Simulation summary

zinc-blende InP [F-43m], Mg on In's site next to P on In's site, charge +1, atom: Mg with 4 P at 2.48 to 2.63 Å, part of the defect | r²SCAN | ground-state q_Bader(Mg): 1.55 e
4H-SiC [P63mc], Mg on Si's site next to interstitial O, 4H polytype, charge 0, on the C site with 4 Si at 1.88 to 1.90 Å and the Si site with 4 C at 1.88 to 1.89 Å, atom: Mg with 1 O at 1.97 Å and 4 C at 2.03 to 2.41 Å, part of the defect | r²SCAN | ground-state q_Bader(Mg): 1.57 e
BN [F-43m], Mg on B's site next to a vacancy of N, charge -2, atom: Mg with 3 N at 1.90 Å and 3 B at 2.03 to 2.32 Å, part of the defect | r²SCAN (remark: the ground state's spin is unsure) | ground-state q_Bader(Mg): 1.57 e
an extra Mg atom in amorphous Ru50Zr50, relaxed from the largest voids, mean over sites | r²SCAN (remark: a learned potential made the glass) | Bader charge of Mg at the transition state of the easiest hop: 1.44 e | Mg Bader volume in the transition state for the lowest-barrier migration hop: 6.5 Å^3 | Mg magmom at the transition state of the easiest hop: 0 μ_B | first-neighbor distance of Mg at the saddle of the hop with the lowest activation energy: 2.53 angstrom
bare MgO(100) surface, surface Mg atom (bonded to 5 O, and to I of the adsorbate; level with the adsorbate-free surface's top heavy atom; one of 2 alike) beside intact adsorbed SiH2I2, coverage 0.71 per nm² | r²SCAN on r²SCAN+rVV10 geometries | ground-state partial charge on Mg from Bader analysis: 1.67 e | Mg Bader charge (core-hole state, incl. hole charge): 2.23 e
an extra Mg atom in amorphous Y2O3, charge +2, mean over cells' lowest sites | r²SCAN (remark: a learned potential made the glass) | net atomic charge of Mg from Bader analysis: 1.73 e | net spin moment: 0.0 μ_B
extra Mg in BPSG doped at 3 B and 2 P per 14 Si, charge 0, mean over cells' lowest sites | r²SCAN (remark: the glass is a bond-switching model) | net atomic charge of Mg from Bader analysis: 1.78 e | net spin moment: 0.0 μ_B